{"compound": "Zn7Ta8WO28", "space_group": "P1", "method": "r2SCAN meta-GGA", "formation energy [eV/atom]": -2.50}
{"compound": "HfTi5N6", "space_group": "C2/m", "method": "r2SCAN meta-GGA", "shear modulus [GPa]": 186, "Young's modulus [GPa]": 458}
{"compound": "BaTeS₃", "space_group": "Pnma, orthorhombic", "method": "HSE06 hybrid DFT", "theoretical band gap [eV]": 2.72}
{"compound": "La8MgHf15Ir16", "space_group": "P-4m2", "method": "r2SCAN meta-GGA", "shear modulus [GPa]": 27, "Young's modulus [GPa]": 75}
{"compound": "TiV₂C(011) slab", "space_group": "Cmcm, orthorhombic", "method": "r2SCAN meta-GGA", "surface energy [J/m2]": 2.78}
{"compound": "La₇GaTi₈Sb₈O₄₈", "space_group": "P312, trigonal", "method": "DFT (PBEsol)", "density [g/cm³]": 5.64, "energy above competing phases [meV/atom]": 49}
{"compound": "strontium zirconate", "space_group": "Cmcm, orthorhombic", "method": "r2SCAN+rVV10", "formation energy [eV/atom]": -3.65, "experiment": "SrZrO3 (Pnma): formation enthalpy -1767.3 kJ/mol (298 K)"}
{"compound": "ThZr₂Co₉", "space_group": "R3̄m, rhombohedral", "method": "r2SCAN meta-GGA", "formation energy [eV/atom]": -0.14}
{"compound": "Sb₂AsSe₂", "space_group": "C2/m, monoclinic", "method": "r2SCAN+rVV10", "bulk modulus [GPa]": 32}
{"compound": "LiAg₄Zn₇In₄Te₁₆", "space_group": "I4̄, tetragonal", "method": "HSEsol", "magnetic moment [μB/atom]": 0.00}
{"compound": "LiRhTe2", "space_group": "P-3m1", "method": "r2SCAN+rVV10", "density [g/cm³]": 7.08, "energy above competing phases [meV/atom]": 34, "cohesive energy [eV/atom]": 3.80, "states at Fermi level [per eV per atom]": 0.23}
{"compound": "Y₂ZrN₃", "space_group": "P3̄m1, trigonal", "method": "r2SCAN meta-GGA", "bulk modulus [GPa]": 200}
{"compound": "Ti3PdZn2", "space_group": "P4mm", "method": "r2SCAN meta-GGA", "formation energy [eV/atom]": -0.35}
{"compound": "ScPS4", "space_group": "P-1", "system": "(001) surface", "method": "r2SCAN+rVV10", "ionization potential [eV]": 6.71}
{"compound": "Zr₈C₃N₂", "space_group": "C2/m, monoclinic", "method": "r2SCAN meta-GGA", "theoretical band gap [eV]": 0.00}
{"compound": "Sr2NiH5", "space_group": "I4mm", "method": "r2SCAN+rVV10", "formation energy [eV/atom]": -0.55}
{"compound": "Hf₂ZnN", "space_group": "P6₃/mmc, hexagonal", "method": "r2SCAN meta-GGA", "density [g/cm³]": 11.67, "energy above competing phases [meV/atom]": 96, "cohesive energy [eV/atom]": 5.79, "states at Fermi level [per eV per atom]": 0.37}
{"compound": "YNiCu", "space_group": "Pmma", "system": "(111) surface, no spin", "method": "r2SCAN meta-GGA", "work function [eV]": 3.61}
{"compound": "Sc₁₇CrIr₆O₃₆", "space_group": "P1, triclinic", "method": "r2SCAN meta-GGA", "shear modulus [GPa]": 65, "Young's modulus [GPa]": 176}
{"compound": "Fe₃CoAl", "space_group": "R3̄m, rhombohedral", "method": "r2SCAN meta-GGA", "density [g/cm³]": 7.16, "energy above competing phases [meV/atom]": 24, "cohesive energy [eV/atom]": 4.68, "states at Fermi level [per eV per atom]": 0.64}
{"compound": "Ca₇PbTi₁₆O₄₀", "space_group": "Fmm2, orthorhombic", "method": "r2SCANh", "formation energy [eV/atom]": -3.34}
{"compound": "MnV₂O₅", "space_group": "Cmcm, orthorhombic", "method": "r2SCAN+U+rVV10", "density [g/cm³]": 4.33, "energy above competing phases [meV/atom]": 27}
{"compound": "CdZr(AsO4)2", "space_group": "I-4m2", "method": "r2SCAN meta-GGA", "volume [Å³/atom]": 12.2}
{"compound": "Ni₅Si₂", "space_group": "Cccm, orthorhombic", "method": "DFT (PBEsol)", "volume [Å³/atom]": 10.8}